Task: estimate the PBEsol result for Bi2WO6 (bismuth tungstate) (C2/m) (under biaxial strain of -1% in the (100) plane).
Answer: calculated band gap 1.89 eV

Q: What does PBEsol give for YbPt5 (P6/mmm) (+2.4% uniaxial strain along [0001])?
A: The σ (uniaxial, tension positive) is 7.842 GPa.

Task: estimate the r2SCAN+D3(BJ) result for C32H22Br2O2 (P-1).
Answer: first-shell O bond distance (max.) 1.207 Å

Task: estimate the r2SCAN+rVV10 result for Li2GeBr4 (I4/mmm).
Answer: ΔHf -1.18 eV atom⁻¹

Q: What does HSE06 give for wurtzite ZnSe (P63mc) (-2.25% uniaxial strain along [1-100], other dimensions held)?
A: The mean nearest-neighbor separation is 2.443 Å, the d_min(Zn–first shell) is 2.443 Å and the first-shell Zn bond distance (max.) is 2.459 Å.

Task: estimate the GAM result for AlCoMnTa (F-43m).
Answer: Hill-averaged shear modulus GH 136.4 GPa, Young's modulus (Voigt–Reuss–Hill average) 335.4 GPa, elastic tensor component C11 369.5 GPa, elastic tensor component C12 125.0 GPa, elastic tensor component C44 146.8 GPa and isotropic Poisson ratio (VRH) 0.229

Q: What does HSE06 give for Hf4Si2CN (P-3m1)?
A: The density of states within about 0.2 eV of the Fermi energy is 0.288 states/eV per atom, the Hill-averaged shear modulus GH is 110.1 GPa, the Young's modulus (Voigt–Reuss–Hill average) is 274.8 GPa, the elastic tensor component C11 is 289.8 GPa, the elastic tensor component C12 is 108.8 GPa and the elastic tensor component C13 is 129.3 GPa.

Task: estimate the MACE-MPA-0 (machine-learned potential) result for CsHgCl3 (Pm-3m) (on the lattice of CsPbCl3) (remark: doubtful: a control may not isolate what it is meant to, or may not be quite as described).
Answer: elastic tensor component C44 9.02 GPa

Q: What does r2SCAN give for CdGaSbTe (R3m)?
A: The unit-cell edge length a is 4.446 Å, the cell parameter along the c axis is 22.33 Å, the D_calc is 5.622 g/cc and the mean nearest-neighbor separation is 2.708 Å.

Q: What does HSE06 give for Ir2RuZr (P4/mmm)?
A: The density of states within about 0.2 eV of the Fermi energy is 0.646 states/eV per atom and the Fermi-surface average of vF is 7.056 10⁵ m/s.

Q: What does HLE16 give for NiTiCl6 (P-31m) (remark: doubtful)?
A: The hole eff. mass (directional harmonic avg.) is 4.280 m₀.

Q: What does rMS-RPBEl give for Bi3Ca4SbO14 (C2/m) (remark: doubtful: it includes the strain energy of another functional's geometry)?
A: The ΔHf is -1.63 eV atom⁻¹.